Task: estimate the r2SCAN with semicore states result for an O atom (bonded to 3 Ga at 1.80 to 1.94 Å) in am-Ga₂O₃ (defect-free, quenched sample 7) (remark: such values missed their lab check; a learned potential made the glass; the sign means little, as η is near 1).
Answer: oxygen-17 quadrupolar coupling C_Q -5.12 MHz

Q: What does r2SCAN with semicore states give for an In atom (bonded to 5 O at 2.09 to 2.18 Å) in indium zinc oxide (amorphous, 5 In per 1 Zn) (defect-free, quenched sample 3) (remark: such values missed their lab check, which had only other elements; a learned potential made the glass)?
A: The QCC C_Q for In-115 is 237 MHz.

Task: estimate the rev-vdW-DF2 result for SiH₃I(ads) on Mo₅Si₃(110) with Si termination (remark: this method missed its lab check on binding energies; some starts fell apart, so it may be short-lived).
Answer: Gibbs adsorption energy within the harmonic approximation at 200 °C and 10 Pa -0.17 eV, Gibbs adsorption energy within the harmonic approximation at 300 °C and 10 Pa 0.08 eV and Gibbs adsorption energy within the harmonic approximation at 400 °C and 10 Pa 0.34 eV

Task: estimate the HISS result for V_N near the HfO₂/GaN(0001) interface (1.5 Å into the GaN from interface 1, the Ga face, (0001), of GaN against HfO2, total charge +1, reaction: the N vacancy + H2 → 2 H on its cations) (remark: one path at one site in one model; the start was held apart, and is no minimum; a doubtful saddle; may include a change elsewhere in the stack; no saddle lies above both ends; the climb out of an intermediate well exceeds this barrier; more than one step, with one saddle converged; not checked against measurements).
Answer: Ea,fwd 0.00 eV

Task: estimate the PBEsol on HSE06 geometries result for the Zr_Hf-Ti_Hf associate in baddeleyite-type HfO₂ (charge -2, spin 1, about C1 symmetry, nucleus: Ti with 7 O at 2.14 to 2.34 Å, part of the defect and with the most spin) (remark: not checked against measurements).
Answer: ⁴⁷Ti QCC -20.2 MHz

Q: What does ωB97M-V//ωB97X-D3(BJ) give for the vapor-phase conversion of WBr₅ and AlH(CH₃)₂ into WHBr₄ and Al(CH₃)₂Br by exchange of ligands (remark: not checked against measurements; strong spin-orbit coupling is left out)?
A: The enthalpy of reaction at 298 K is -101.6 kJ/mol, the reaction Gibbs energy ΔrG at 100 °C and 1 bar is -105.1 kJ/mol, the reaction Gibbs energy ΔrG at 200 °C and 1 bar is -105.7 kJ/mol, the reaction Gibbs energy ΔrG at 300 °C and 1 bar is -106.2 kJ/mol and the reaction Gibbs energy ΔrG at 400 °C and 1 bar is -106.7 kJ/mol.

Task: estimate the PBEsol ΔSCF on r2SCAN geometries result for the point defect Taᵢ in wurtzite GaN (P6₃mc, #186) (charge +3, atom: N with 1 Ta at 1.97 Å and 3 Ga at 1.98 to 1.99 Å, 2.0 Å from the defect) (remark: such values missed their lab check; metastable, as the same atoms form a lower defect).
Answer: change in nitrogen 1s binding energy from its perfect-crystal value 1.25 eV

Task: estimate the TASK on r2SCAN+rVV10 geometries result for a shorted capacitor of polar (Pca21) Hf0.5Zr0.5O2 (001) between W(001) electrodes (8 cation planes thick, ordered alloy, bcc W strained to fit the film, abrupt single-domain model, polarization counted from cubic fluorite) (remark: not checked against measurements; the electrode is strained by up to 5.2%).
Answer: internal electric field along the film normal (positive along the polarization) 1.9 MV/cm

Q: What does DFT (r2SCAN) give for the V_Ge-Bi_Ge associate in α-Ge (in its lowest form at each charge)?
A: The lowest diagonal component of the elastic dipole tensor in its principal axes, for charge state -2 and a Fermi level at the valence band edge (positive if it swells the crystal) is -4.8 eV, the intermediate principal value of the elastic dipole tensor (positive = expansive) for charge state -2, Fermi level at the VBM is -2.6 eV and the P1 in the -2 charge state for EF = Ev (elastic dipole principal values ordered P1 ≥ P2 ≥ P3, positive for dilatation of the crystal) is 2.6 eV.

Q: What does r2SCAN+rVV10 give for the reaction Ge-O + CH3OH → Ge-OCH3 + H-O of one molecule with one Ge-O bond in GeO₂ in non-crystalline form (at one 1.75 Å bond picked for a low transition state, with the attacked Ge bonded to 4 O, and the leaving O to 2 Ge at an angle of 113° to the bond) (remark: barely checked against measurements; a learned potential made the glass; probably about 0.2 eV too low, to judge by coupled cluster on molecules; the attacked bond doesn't fully break)?
A: The ΔE‡ (relative to the separated gas molecule and glass) is -0.26 eV and the reaction barrier measured from the molecule's most stable state beside the bond is 0.55 eV.

Q: What does CCSD(T)//ωB97X-D3(BJ) give for the vapor-phase conversion of SnCl₂ and SiH₂I₂ into SnClI and SiH₂ClI by exchange of ligands (remark: not checked against measurements; its basis overbinds saddles with such heavy atoms, so the barrier is probably too low)?
A: The enthalpy of activation at 298 K (singlet pathway, from separated reactants) is 34.5 kJ/mol.

Q: What does r2SCAN + one-dimensional multiphonon theory with HSE06 coupling give for B on Al's site next to a vacancy of N in wurtzite AlN (P63mc) (net spin 1 μB at charge 0 and 0 μB at charge -1) (remark: a lower electronic state was found; one vibration describes it poorly; depends on where the coupling is taken; such values missed their lab check badly, and real capture can be far faster)?
A: The direct NMP electron capture cross section, 300 K, charge state 0 is 2.4e-17 cm².